1. Mo(110) surface with a 1/2 ML (2×1) oxygen overlayer in threefold sites, surface Mo atom (bonded to O and 10 Mo, and to O of the adsorbate; 1.1 Å below the adsorbate-free surface's top heavy atom) beside reacted acetylacetone (enol) (split into C5H7O2 (on Mo) and H (on Mo)), adsorption density 0.89 nm⁻²: r²SCAN+rVV10 (remark: other products may be lower) bond length Mo-O 2.07 Å, shortest bond length Mo-Mo 2.60 Å, longest bond length Mo-Mo 3.22 Å, bond length Mo-O (to the adsorbate) 2.24 Å